Calculated properties

short-circuited metal-ferroelectric-metal capacitor of P4mm PbZr0.5Ti0.5O3(001) with NbO2-terminated SrNbO3(001) as the metal, 17 cation planes thick, ending in PbO, ordered alloy, cubic perovskite SrNbO3 strained to fit the film, abrupt single-domain model, planes counted from the interface that the polarization points away from | r²SCAN+rVV10 (remark: not checked against measurements) | average Bader charge of the cations in cation plane 7: 1.40 e | average Bader charge of the cations in cation plane 8: 2.45 e | average Bader charge of the cations in cation plane 9: 1.40 e | average Bader charge of the cations in cation plane 10: 2.45 e | average Bader charge of the cations in cation plane 11: 1.40 e | average Bader charge of the cations in cation plane 12: 2.45 e